DFT results

Pd₉Au₂Hg₂InSb₂ (space group P4mm) was studied in r2SCAN, where its ρ_calc equals 12.97 g/cm³, its energy above the convex hull of competing phases equals 64 meV atom⁻¹, its atomization energy per atom equals 3.57 eV/atom and its total density of states (TDOS) at EF equals 0.51 per eV per atom.